First-principles data

crystal; case; functional; remark; result
substitutional N on an O site near the amorphous HfO2/amorphous InGa3Zn2O8 interface; 1.5 Å deep in the a-InGa3Zn2O8 layer measured from interface 1, bonded to 2 Ga and 1 Hf; TASK; "one site in one model; a metastable level in HSE06; the glass itself may hold the carrier; includes a wider rearrangement of the stack; not converged with the cell's size; the same calculation in HSE06 missed its lab check"; thermodynamic charge-state transition energy (+1/0) measured from the valence band top of amorphous InGa3Zn2O8 2.18 eV
O-deficient site (V_O) with added S close to the a-Al2O3/a-InGa3Zn2O8 interface; depth in a-Al2O3 = 0.7 Å, relative to interface 1; TASK; "one site in one model; the passivant doesn't stay bonded at the defect; the defect moves or rebonds away from this site; includes a wider rearrangement of the stack; an unsure charge correction; its depth differs with its charge; the same calculation in HSE06 missed its lab check"; thermodynamic charge-state transition energy (+6/+2) measured from the valence band top of amorphous InGa3Zn2O8 0.66 eV